Simulation summary

2H-WSSe, neutral S(W), 24-atom supercell; PBE+D3(BJ) (remark: doubtful: the moment doesn't fit the electron count, so bands are partly filled on this k-mesh); net spin moment of the cell 0.546 μB; largest spin moment on one atom 0.078 μB